Simulation summary

We ran PBEsol on MnVFe16Pd6 (space group No. 69) (remark: doubtful) and found that its average distance from V to its 14 nearest neighbors is 2.744 Å.
We ran r2SCAN on Nb5VMo6Si4 (space group No. 5) and found that its average distance from V to its 14 nearest neighbors is 2.858 Å and its average distance from Nb to its 14 nearest neighbors is 2.884 Å.